Computed values

crystal, symmetry, system, theory, ⟨dNN⟩ [angstrom], mean As-site bond distance (CN = 4) [angstrom]
GaAlAs2, P-4m2, on the lattice of GaAlP2, GGA-PBE, 2.382, 2.384